r²SCAN+rVV10 predicts that ScRu2CoGa4 (R-3m) (remark: doubtful: it includes the strain energy of another functional's geometry) has a formation energy from the elements of -0.39 eV/atom.

HSE06+D3(BJ) predicts that a sheet of Zr2Pt3Se10 (C2/m) (1 layer) (remark: doubtful: it includes the strain energy of another functional's geometry) has a formation energy from the elements of -0.69 eV/atom.